First-principles data

[DFT-r2SCAN] titanium zinc silicide Ti₂ZnSi₄ [#63]: bulk elastic modulus = 130 GPa
[DFT-r2SCAN] ScTi₂VC₃N [#38]: bulk elastic modulus = 257 GPa